First-principles data

Hf<sub>2</sub>La<sub>2</sub>O<sub>7</sub> in No. 12
functional: HSE06 hybrid DFT
computed band gap: 5.66 eV
experiment: Hf2La2O7 (amorphous): optical gap = 5.43 eV (film, indirect, annealed at 850 C, transmittance Tauc plot)

Zr<sub>3</sub>HfO<sub>8</sub> in No. 121
functional: DD-RSH-CAM
computed band gap: 6.76 eV

Y2AuCd in Fm-3m
functional: r2SCAN meta-GGA
computed band gap: 0.00 eV

K<sub>6</sub>O<sub>2</sub>ClBr in No. 65
functional: TASK
computed band gap: 3.86 eV